formula & symmetry & system & functional & result \\
\hline
Ti$_6$Cd$_2$C & Fm-3m, No. 225 & - & PBEsol+DMFT & largest long-lived d-shell local moment in the paramagnetic state 0.313 Bohr magnetons; max. instantaneous d moment 1.685 Bohr magnetons; quasi-particle mass in units of the bare band mass 1.299 \\
Cr$_2$AlC MAX phase & P6$_3$/mmc, No. 194 & - & PBEsol+DMFT & largest long-lived d-shell local moment in the paramagnetic state 0.331 Bohr magnetons; max. instantaneous d moment 1.927 Bohr magnetons; quasi-particle mass in units of the bare band mass 1.341 \\
SrMnAl$_3$ & Pm-3m, No. 221 & - & PBEsol+DMFT & largest long-lived d-shell local moment in the paramagnetic state 0.097 Bohr magnetons; max. instantaneous d moment 1.859 Bohr magnetons; quasi-particle mass in units of the bare band mass 1.135 \\
ZnMn$_4$Se$_2$Te$_3$ & I-4m2, No. 119 & - & PBEsol+DMFT & largest long-lived d-shell local moment in the paramagnetic state 4.815 Bohr magnetons; max. instantaneous d moment 4.834 Bohr magnetons \\
NbAs & I4$_1$md, No. 109 & - & PBEsol+DMFT & largest long-lived d-shell local moment in the paramagnetic state 0.033 Bohr magnetons; max. instantaneous d moment 1.732 Bohr magnetons; quasi-particle mass in units of the bare band mass 1.092 \\
TaWNb$_2$Si$_4$Sb$_4$ & I4mm, No. 107 & - & PBEsol+DMFT & largest long-lived d-shell local moment in the paramagnetic state 0.000 Bohr magnetons; max. instantaneous d moment 1.712 Bohr magnetons; quasi-particle mass in units of the bare band mass 1.020 \\
TiVPtS$_6$ & Cm, No. 8 & -3% (010) biaxial strain & PBEsol+DMFT & largest long-lived d-shell local moment in the paramagnetic state 0.910 Bohr magnetons; max. instantaneous d moment 1.918 Bohr magnetons; quasi-particle mass in units of the bare band mass 1.793 \\
Ni$_2$SiO$_4$ spinel & - & +2% (001) biaxial strain & PBEsol+DMFT & largest long-lived d-shell local moment in the paramagnetic state 1.882 Bohr magnetons; max. instantaneous d moment 1.913 Bohr magnetons \\
ZrNi$_2$Ge & P6$_3$/mmc, No. 194 & - & PBEsol+DMFT & largest long-lived d-shell local moment in the paramagnetic state 0.076 Bohr magnetons; max. instantaneous d moment 1.016 Bohr magnetons; quasi-particle mass in units of the bare band mass 1.215 \\
FePt$_5$ & Cmmm, No. 65 & - & PBEsol+DMFT & largest long-lived d-shell local moment in the paramagnetic state 2.903 Bohr magnetons; max. instantaneous d moment 3.046 Bohr magnetons \\
PtNi$_3$Se$_6$ & R3, No. 146 & - & PBEsol+DMFT & largest long-lived d-shell local moment in the paramagnetic state 0.151 Bohr magnetons; max. instantaneous d moment 1.020 Bohr magnetons; quasi-particle mass in units of the bare band mass 1.219 \\
TiGeO4 & I-4 & - & PBEsol+DMFT & largest long-lived d-shell local moment in the paramagnetic state 0.026 Bohr magnetons; max. instantaneous d moment 1.202 Bohr magnetons \\
Ba2CuO3 & Immm & +3.6% biaxial strain in the (001) plane, other dimensions held & PBEsol+DMFT & largest long-lived d-shell local moment in the paramagnetic state 0.041 Bohr magnetons; max. instantaneous d moment 0.652 Bohr magnetons; quasi-particle mass in units of the bare band mass 1.120 \\
W$_2$TiSiC$_4$ & P3m1, No. 156 & - & PBEsol+DMFT & largest long-lived d-shell local moment in the paramagnetic state 0.038 Bohr magnetons; max. instantaneous d moment 1.477 Bohr magnetons; quasi-particle mass in units of the bare band mass 1.017 \\
Mn$_2$Rh$_3$Sb & P-3m1, No. 164 & - & PBEsol+DMFT & largest long-lived d-shell local moment in the paramagnetic state 3.955 Bohr magnetons; max. instantaneous d moment 4.051 Bohr magnetons \\
CrHfCN & Fdd2 & - & PBEsol+DMFT & largest long-lived d-shell local moment in the paramagnetic state 2.559 Bohr magnetons; max. instantaneous d moment 2.923 Bohr magnetons \\
Co$_2$Pd$_6$Ni & Fmmm, No. 69 & -0.75% (001) biaxial strain & PBEsol+DMFT & largest long-lived d-shell local moment in the paramagnetic state 1.895 Bohr magnetons; max. instantaneous d moment 2.007 Bohr magnetons \\
Ba$_2$LaCoO$_6$ & Fm-3m, No. 225 & under biaxial strain of +2% in the (001) plane, other dimensions fixed & PBEsol+DMFT & largest long-lived d-shell local moment in the paramagnetic state 1.977 Bohr magnetons; max. instantaneous d moment 2.333 Bohr magnetons \\
Cr$_2$NiAu & P4/mmm, No. 123 & -1.2% strain applied along the [110] axis & PBEsol+DMFT & largest long-lived d-shell local moment in the paramagnetic state 2.022 Bohr magnetons; max. instantaneous d moment 2.830 Bohr magnetons \\
Nb5Fe & P4/mmm & - & PBEsol+DMFT & largest long-lived d-shell local moment in the paramagnetic state 0.640 Bohr magnetons; max. instantaneous d moment 1.936 Bohr magnetons; quasi-particle mass in units of the bare band mass 1.369 \\
MgRhCuZn & Pmmm & - & PBEsol+DMFT & largest long-lived d-shell local moment in the paramagnetic state 0.020 Bohr magnetons; max. instantaneous d moment 0.969 Bohr magnetons; quasi-particle mass in units of the bare band mass 1.044 \\
MnGeO$_2$ & Cmc2$_1$, No. 36 & - & PBEsol+DMFT & largest long-lived d-shell local moment in the paramagnetic state 4.772 Bohr magnetons; max. instantaneous d moment 4.796 Bohr magnetons \\
MnSn3O8 & R-3m & on the lattice of MnPt3O8 & PBEsol+DMFT & largest long-lived d-shell local moment in the paramagnetic state 3.048 Bohr magnetons; max. instantaneous d moment 3.242 Bohr magnetons \\
Na2CuSbS4 & Amm2 & - & PBEsol+DMFT & largest long-lived d-shell local moment in the paramagnetic state 0.062 Bohr magnetons; max. instantaneous d moment 0.421 Bohr magnetons; quasi-particle mass in units of the bare band mass 1.019 \\
CoRuAs & F-43m, No. 216 & - & PBEsol+DMFT & largest long-lived d-shell local moment in the paramagnetic state 0.370 Bohr magnetons; max. instantaneous d moment 1.487 Bohr magnetons; quasi-particle mass in units of the bare band mass 1.488 \\
Hf2Nb2B3 & C2/m & - & PBEsol+DMFT & largest long-lived d-shell local moment in the paramagnetic state 0.054 Bohr magnetons; max. instantaneous d moment 1.675 Bohr magnetons; quasi-particle mass in units of the bare band mass 1.046 \\
MnCoIn & I4mm, No. 107 & - & PBEsol+DMFT & largest long-lived d-shell local moment in the paramagnetic state 3.379 Bohr magnetons; max. instantaneous d moment 3.557 Bohr magnetons \\
MoPtGa & Cmmm, No. 65 & - & PBEsol+DMFT & largest long-lived d-shell local moment in the paramagnetic state 0.149 Bohr magnetons; max. instantaneous d moment 1.781 Bohr magnetons; quasi-particle mass in units of the bare band mass 1.118 \\
FePd$_3$B$_4$ & Pmm2, No. 25 & - & PBEsol+DMFT & largest long-lived d-shell local moment in the paramagnetic state 0.958 Bohr magnetons; max. instantaneous d moment 1.927 Bohr magnetons; quasi-particle mass in units of the bare band mass 2.015 \\
CrPt$_4$ & P-1, No. 2 & -3.6% (100) biaxial strain & PBEsol+DMFT & largest long-lived d-shell local moment in the paramagnetic state 2.350 Bohr magnetons; max. instantaneous d moment 2.985 Bohr magnetons \\
RuFeCoGa & P4$_2$/mmc, No. 131 & - & PBEsol+DMFT & largest long-lived d-shell local moment in the paramagnetic state 2.580 Bohr magnetons; max. instantaneous d moment 2.800 Bohr magnetons \\
BaSrCo$_4$P$_8$ & P4/mmm, No. 123 & +2% (001) biaxial strain & PBEsol+DMFT & largest long-lived d-shell local moment in the paramagnetic state 0.197 Bohr magnetons; max. instantaneous d moment 1.367 Bohr magnetons; quasi-particle mass in units of the bare band mass 1.292 \\